First-principles data

1. Ni2SiO4 (space group Cmmm, No. 65): r2SCAN+U net magnetization 0.00 μB/atom